First-principles data

Crystal & Case & Theory & Remark & Result \\
\hline
substrate-free HfO2 film 5 cation layers thick, cut parallel to the (010) plane of the monoclinic P21/c crystal & bare & r2SCAN+rVV10 & the same calculation in HSE06 missed its lab check; it may have no barrier to the lower form; only metastable; the k-mesh can miss a band edge & IE from the bulk valence band edge (higher-E_vac face) 8.27 eV; IP (bulk VBM, lower-vacuum-level side) 8.19 eV \\
vacuum-separated ZrO2 (010) slab containing 6 cation planes and constructed from the non-centrosymmetric orthorhombic structure (space group Pca2_1) & polar axis c, in-plane lattice relaxed, with areas as cut, bare & one-shot HSE06 on r2SCAN+rVV10 orbitals and geometries & not checked against measurements; the k-mesh can miss a band edge & IP (average of both sides) 8.18 eV; average electron affinity (EA) of the top and bottom surfaces 2.96 eV; computed band gap (counting any surface states) 5.2 eV \\